Simulation summary

crystal  space group  case  functional  remark  surface energy σ [J/m^2]
TaCs2Br6(0001)  P-3m1  12.5 Å thin film  r2SCAN  -  0.05
In4PAs3  Pmn21  (110) surface, 8.3 Å film  HSE06  -  0.76
InNbZr2(1 1 0)  P4/mmm  9.9 Å thin film  rMS-RPBEl  doubtful: it includes the strain energy of another functional's geometry  1.64
OsLaRb2O6(1 1 0)  Fm-3m  12.1 Å thin film  r2SCAN  -  0.85
Zn5Ag4(1 0 0)  I4/mmm  16.5 Å thin film  OFR2  doubtful: it includes the strain energy of another functional's geometry  1.12
Sc2Te3 (scandium(III) telluride)  P21/m  (0 1 0) face, 10.1 Å thin film  r2SCAN  -  0.60
CrV(0 1 0)  Cmmm  4.1 Å thin film  LDA  doubtful: it includes the strain energy of another functional's geometry  3.40
Ga2PdRu(1 1 0)  P4/mmm  8.6 Å thin film  HSE06  doubtful: it includes the strain energy of another functional's geometry  1.51
MoSi2-type AlAu2(1 0 1)  I4/mmm  9.3 Å thin film  SevenNet-l3i5 (machine-learned potential)  -  0.80
MgSO4 (magnesium sulfate)  I41/amd  (1 1 0) face, 7.0 Å thin film  PBEsol  -  0.44
Ir8Ti(1 1 0)  I4/mmm  23.0 Å thin film  PET-OMat-S (machine-learned potential)  -  2.59
Ni2Pt(0 0 1)  I41/amd  22.0 Å thin film  PBEsol  -  2.25
CuAg5(1 1 0)  P4/mmm  6.0 Å thin film  HISS  doubtful: it includes the strain energy of another functional's geometry  0.93
CdPb2S2Se(0 1 0)  P1  8.4 Å thin film  r2SCAN  -  0.28
PBr5 (phosphorus pentabromide)  Pbcm  (0 0 1) face, 8.4 Å thin film  PBEsol  -  0.07
PtFeHf2Sb2(1 1 0)  I-42d  10.9 Å thin film  vdW-DF-cx  doubtful: it includes the strain energy of another functional's geometry  1.98
Zn2AuY3(1 1 0)  P4/mmm  10.0 Å thin film  PBEsol  -  1.16
ScZnIn2  Cmcm  (001) surface, 12.4 Å film  r2SCAN+rVV10  -  1.08
La4RuAu  C2/c  (110) surface, 13.9 Å film  r2SCAN  -  0.68
CaH2F4(0 1 0)  Fddd  12.6 Å thin film  PET-MAD-S 1.6 (machine-learned potential)  -  0.49
SnPtRhSc(1 0 0)  I-4m2  4.2 Å thin film  r2SCAN+D3(BJ)  -  1.70
RuSc2GeSi(0 1 0)  C2/m  6.1 Å thin film  r2SCAN  -  2.06
MnCo3Al4  P4/mmm  (110) surface, 4.0 Å film  WC  doubtful: it includes the strain energy of another functional's geometry  2.48
W6Ta5Ti(0 0 1)  Immm  20.3 Å thin film  r2SCAN+SOC  -  3.05
Ni2RhRu(1 0 0)  I-4m2  7.2 Å thin film  PET-OMat-S (machine-learned potential)  -  2.51
Cu8Ge(1 0 0)  I4/mmm  3.8 Å thin film  r2SCAN+SOC  doubtful: it includes the strain energy of another functional's geometry  1.73
Cu2NiCo4(11-20)  R3m  6.1 Å thin film  r2SCAN  -  2.30
GaAuSc(11-20)  P63/mmc  8.8 Å thin film  r2SCAN  -  1.56
HfPd4Au4  I4/mmm  (001) surface, 3.9 Å film  r2SCAN  -  1.53
wurtzite lithium bromide(10-10)  P63mc  7.2 Å thin film  LDA  doubtful: it includes the strain energy of another functional's geometry  0.26
Al3Ga2RuSc3(10-10)  P-62m  17.2 Å thin film  HSEsol  doubtful: it includes the strain energy of another functional's geometry  1.78
SrV2O6 (strontium metavanadate)  C2/m  (1 1 0) face, 6.7 Å thin film  r2SCAN  doubtful: the cells may differ in a second way, such as a distortion that only some of them made, so their differences needn't come from the stated change  0.33